Simulation summary

Compound  Space group  Functional  Result
Ni5Mn4Si3  Amm2, #38  r2SCAN  ρλ along the worst axis 31.9 ×10⁻¹⁶ Ω m²
Sr2AlSbS5  Cmc21  r2SCAN  CBM effective mass 0.68 m0
PuBaCl5  C2/c, #15  r2SCAN+U  μ0M 0.22 T
TiFeLaBaO6  F-43m, #216  r2SCAN+U  distance between the nearest titanium and oxygen atoms 1.96 Å; distance between the nearest iron and oxygen atoms 2.01 Å; distance between the nearest barium and oxygen atoms 2.80 Å; distance between the nearest lanthanum and oxygen atoms 2.80 Å
Sn4Au3IrBa2  P-4m2, #115  r2SCAN  unscreened intraband plasma energy 4.45 eV; lowest unscreened intraband plasma energy over electric-field directions 2.70 eV; lowest bulk plasmon energy 11.42 eV; Q_LSP (−ε′/ε″) at 633 nm 0.64; solar absorptance αs (opaque) 40 %; daylight transmittance of a 10 nm film 39 %
Zn8Pd4Ca  I4/mmm, #139  r2SCAN  4d orbital population per Pd atom (occupied states) 9.6; Pd 4d-band center vs. EF (occupied states) -3.47 eV; 3d orbital population per Zn atom (occupied states) 10; Zn 3d-band center vs. EF (occupied states) -7.52 eV
Cs2RbCo2F7  Imm2  r2SCAN+U  mean atomic spin moment of cobalt including its induced spin density 3 Bohr magnetons
MoSbO5  P21/c, #14  r2SCAN+U  electron effective mass along a direction 16° from [100] 2.1 m0; electron effective mass along b 3.4 m0; electron effective mass along a direction 16° from the reciprocal axis c* 3.9 m0